DFT results

According to r2SCAN+U, NaCa5Cr4Si5O24As (I-4c2) has a modulus of rigidity (G) of 90 GPa and a Young's modulus of 225 GPa. According to r2SCAN, Pt2In3 (P3m1) has a modulus of rigidity (G) of 35 GPa and a Young's modulus of 95 GPa. According to r2SCAN, Cu2KRbTe2 (Cm) has a modulus of rigidity (G) of 9 GPa and a Young's modulus of 24 GPa. According to r2SCAN, Pt2Ir6B8IBr2 (P-1) has a modulus of rigidity (G) of 23 GPa and a Young's modulus of 58 GPa. At the r2SCAN+U level, FeAsO3 (R-3) shows a modulus of rigidity (G) of 22 GPa and a Young's modulus of 55 GPa. At the r2SCAN level, Hf4KN5 (R-3m) shows a modulus of rigidity (G) of 107 GPa and a Young's modulus of 267 GPa. According to r2SCAN+U, CrMn2SbO6 (P2_1) has a modulus of rigidity (G) of 62 GPa and a Young's modulus of 164 GPa. According to r2SCAN, spinel V3O4 has a modulus of rigidity (G) of 60 GPa and a Young's modulus of 164 GPa. At the r2SCAN level, Nd16C2O23 (P1) shows a modulus of rigidity (G) of 48 GPa and a Young's modulus of 128 GPa. According to r2SCAN, PtZn2O4 (P4_122) has a modulus of rigidity (G) of 59 GPa and a Young's modulus of 160 GPa. According to r2SCAN, ThSc8La7O24 (Pm) has a modulus of rigidity (G) of 81 GPa and a Young's modulus of 209 GPa. According to r2SCAN, PtSr2O4 (Pbam) has a modulus of rigidity (G) of 50 GPa and a Young's modulus of 130 GPa.